DFT results

Formula & Space group & System & Theory & Remark & Result \\
\hline
Ti3C2As & P63/mmc & - & HSE06 & - & density of states N(E) averaged over approximately EF ± 0.4 eV 0.350 states/eV per atom \\
GaMn6Pb5Zr & P-6m2 & - & LDA & not the ground state & density of states N(E) averaged over approximately EF ± 0.4 eV 0.717 states/eV per atom; spin polarization ratio near the Fermi energy -12.07 %; largest single-site spin moment (m_max) 2.676 Bohr magnetons \\
Hf3Pd6TiZr2 & Cmm2 & - & HSE06 & - & density of states N(E) averaged over approximately EF ± 0.4 eV 0.634 states/eV per atom \\
Ge4HfPt4Zr2 & Immm & at 6 gigapascals & PBEsol & doubtful: the average over energy may be far from the value at the Fermi level itself, and can even change the other way & density of states N(E) averaged over approximately EF ± 0.4 eV 0.340 states/eV per atom \\
CoNiSi & Pnma & at 15 gigapascals & PBEsol & - & density of states N(E) averaged over approximately EF ± 0.4 eV 0.732 states/eV per atom \\
CGe13Si2 & P3m1 & +2% biaxial strain in (0001), no Poisson relaxation & HSE06 & - & density of states N(E) averaged over approximately EF ± 0.4 eV 0.043 states/eV per atom \\
HfTe4Ti & P2/c & - & rVV10 & - & density of states N(E) averaged over approximately EF ± 0.4 eV 0.498 states/eV per atom; ΔE vs. P2/m order -0.314 meV per atom \\
pyrochlore bismuth iridate & - & +1.5% (111) biaxial strain & LDA & - & density of states N(E) averaged over approximately EF ± 0.4 eV 0.352 states/eV per atom \\
Al7CoCu6 & P2/m & +1.5% (001) biaxial strain & mBEEF & doubtful: the k-mesh, or the interpolation on it, may be too coarse & density of states N(E) averaged over approximately EF ± 0.4 eV 0.263 states/eV per atom \\
Cs2NiRhS4 & P2/c & -3% uniaxial strain along [010], other dimensions held & PBEsol & - & density of states N(E) averaged over approximately EF ± 0.4 eV 0.418 states/eV per atom; spin polarization ratio near the Fermi energy 41.96 %; largest single-site spin moment (m_max) 0.575 Bohr magnetons; energy difference ΔE with respect to the unstrained lattice 7.717 meV per atom; uniaxial stress (tension positive) -3.933 GPa \\
MoReS2Te2 & Cm & strained +3.6% in shear between [001] and [010] & HSE06+D3(BJ) & - & density of states N(E) averaged over approximately EF ± 0.4 eV 0.161 states/eV per atom \\
Ru2Ir9Co & P4/mmm & at 3 GPa & r2SCAN & - & density of states N(E) averaged over approximately EF ± 0.4 eV 0.914 states/eV per atom; spin polarization ratio near the Fermi energy -2.47 %; largest single-site spin moment (m_max) 1.963 Bohr magnetons \\
CoIrZr2 & R-3m & strained +2.25% in shear between [110] and [001] & HSE06 & - & density of states N(E) averaged over approximately EF ± 0.4 eV 0.338 states/eV per atom; largest single-site spin moment (m_max) 1.853 Bohr magnetons \\
Co3FeNi6Pt4 & Pm & - & r2SCAN & - & density of states N(E) averaged over approximately EF ± 0.4 eV 0.934 states/eV per atom; spin polarization ratio near the Fermi energy -67.06 %; largest single-site spin moment (m_max) 3.203 Bohr magnetons \\
Ag3InSb2 & Cmcm & - & MS-B86bl & - & density of states N(E) averaged over approximately EF ± 0.4 eV 0.389 states/eV per atom \\
AsTi2 & Pnma & keeping the Ti2P lattice & r2SCAN+rVV10 & - & density of states N(E) averaged over approximately EF ± 0.4 eV 0.708 states/eV per atom \\